Calculated properties

| compound | space group | system | method | remark | result |
|---|---|---|---|---|---|
| zinc-blende GaAs | F-43m | O on As's site next to Si on Ga's site, charge +1, spin 1/2, about C1 symmetry, nucleus: Si with 1 O at 1.62 Å and 3 As at 2.38 to 2.48 Å, part of the defect, 3.96 Å from the atom with the most spin | HSE06 hybrid DFT | this charge is never the stable one; rough, as it's sensitive to the k-mesh; the isotropic part lacks core polarization | ²⁹Si principal hyperfine coupling constant (smallest in magnitude) 1.45 MHz; ²⁹Si A-tensor principal component of second-largest magnitude 1.73 MHz; largest-magnitude principal component of A(²⁹Si) -3.33 MHz |
| CuI (110) | - | reaction Cu* + PMe3(g) → Cu(PMe3)* at a top Cu atom (originally bonded to 3 I), A = 1.52 nm² per surface cell | rev-vdW-DF2//r2SCAN+rVV10 | not checked against measurements; includes a rearrangement of the surface | reaction energy of the ligand's uptake -1.24 eV |
| bare Ni(111) | - | ordered monolayer of the amine C10H6F17N (R-NH2 → RNH2*, R = 1H,1H,2H,2H-perfluorodecyl), 2.4 molecules per nm², 1 per cell | rev-vdW-DF2 | this kind of calculation missed its lab check; such tilts were far too large | chain tilt θ$_{t}$ away from the perpendicular to the surface 56 deg |
| amorphous In-Ga-Zn-O (In:Ga:Zn = 2:1:2) | - | O atom (bonded to 1 In, 1 Ga and 2 Zn; 2.49 Å from the defect) at an O vacancy (charge 0; the missing O was bonded to 2 In and 2 Ga; nearest metals In at 1.9 Å, Ga at 2.1 Å, Ga at 2.2 Å, In at 2.4 Å and Zn at 2.9 Å) | r2SCAN meta-GGA | not checked against measurements; a learned potential made the glass; it may ionize in a larger cell; with the core hole its sign may differ | initial-state contribution to the O 1s binding energy shift from the average over O atoms in the defect-free film 0.70 eV; initial-state chemical shift of the O 1s XPS binding energy from the same atom's defect-free value 0.41 eV |
| HfO2 | Pca21 | Al on Hf's site next to N on O's site, charge -1, spin 1/2, on the O site with 3 Hf at a mean 2.10 Å, about C1 symmetry, nucleus: Hf with 6 O at 2.02 to 2.31 Å and 1 N at 2.22 Å, 2.22 Å from the atom with the most spin, mean of 2 alike | DD-PBE0 on HSE06 geometries | the electron may be partly the host's own; the isotropic part lacks core polarization | isotropic hyperfine coupling constant of ¹⁷⁷Hf -19.4 MHz; axial part (A∥ − A$_{iso}$)/2 of the ¹⁷⁷Hf hyperfine tensor 0.64 MHz |
| β-Si3N4(0001) with 6.0 NH2 and 6.0 NH per nm² | - | band of the scissor of NH2 bonded to Hf (mixed with the scissor of NH2 bonded to Hf and Si; 2 modes per cell) at the reacting site after the step N-H* + N-Hf(NH2)3* → (N)2Hf(NH2)2* + NH3 (earlier: HfCl4 binds at N-H and loses Cl as HCl, then NH3 replaces the grafted group's Cl with NH2, releasing HCl (three times)), 1.5 nm² cell | rev-vdW-DF2 | such values missed their lab check in r2SCAN+rVV10; the product may have lower forms | mean harmonic wavenumber weighted by IR intensity 1495 1/cm |
| amorphous Ga-Zn oxide (Ga:Zn = 5:1) | - | O atom (bonded to 3 Ga; 2.68 Å from the defect) at an O vacancy (charge 0; the missing O was bonded to 3 Ga; nearest metals Ga at 1.3 Å, Ga at 1.4 Å, Ga at 3.0 Å, Ga at 3.2 Å and Ga at 3.5 Å) | LAK on r2SCAN geometries | such values missed their lab check; a learned potential made the glass; includes a lasting rearrangement of the glass | C_Q (e²qQ/h) of ¹⁷O 5.74 MHz |
| Al on Ga's site with added H near the interface of amorphous Al2O3 on β-Ga2O3(-201) | - | at a depth of 7.0 Å inside the β-Ga$_{2}$O$_{3}$, measured from interface 1 | HSE06 hybrid DFT | one site in one model; its depth differs with its charge; not checked against measurements | binding energy (positive if bound) relative to a free H atom (Fermi level at the VBM of β-Ga2O3) 5.32 eV; binding energy (positive if bound) relative to a free H atom (Fermi level at mid-gap of β-Ga2O3) 3.22 eV; binding energy (positive if bound) relative to a free H atom (Fermi level at the CBM of β-Ga2O3) 1.13 eV |
| amorphous indium-gallium oxide (3:1 In:Ga) | - | In atom (neighbours O at 2.06, 2.08, 2.09, 2.16 and 2.19 Å; nearest metal In at 3.13 Å; 2.45 Å from the defect) at an O vacancy (charge +2; the missing O was bonded to 3 In; nearest metals In at 2.4 Å, In at 2.6 Å, In at 2.8 Å, In at 2.8 Å and Ga at 2.9 Å) | r2SCAN meta-GGA | not checked against measurements; a learned potential made the glass; without the cell's charged background, about 0.2 eV higher per unit of positive charge; with the core hole its sign may differ | initial-state contribution to the In 1s binding energy shift from the average over In atoms in the defect-free film 0.19 eV; initial-state chemical shift of the In 1s XPS binding energy from the same atom's defect-free value 0.52 eV |
| c-Si | - | Bi$_{\mathrm{Si}}$-Te$_{\mathrm{Si}}$ associate, spin-polarized, total moment 0 μB at charge state +3 and 1 μB at charge state +2 | HSE06 hybrid DFT | one charge is never the lowest (negative U); the pair isn't bound at some charges; such values missed their lab check | emission bandwidth at 0 K for electron capture by a center of charge +3 0.06 eV |
| a-HfO$_{2}$/a-InGa$_{3}$Zn$_{2}$O$_{8}$ stack | - | O atom (bonded to 1 Zn at 2.02 Å, 1 Ga at 2.13 Å and 2 In at 2.14 to 2.25 Å; 5.0 Å from the defect's centre; 2.4 Å into the amorphous InGa3Zn2O8 from the interface) at an O vacancy (charge 0; 2.0 Å into the amorphous HfO2 from the interface) in a stack | HSE06 ΔSCF | atoms' shifts narrowly missed their lab check; one small model of the interface; this charge may be bound only by the small cell | O 1s chemical shift relative to the same atom in the absence of the defect -0.13 eV |
| monolayer CuYP$_{2}$Se$_{6}$ with a CuInP$_{2}$S$_{6}$-type structure | - | relaxed from a polar start, dipole pointing up | r2SCAN meta-GGA | the same calculation in r2SCAN+rVV10 missed its lab check; another form is lower than the polar one | Δz of the mobile cation above the central plane 1.243 Å |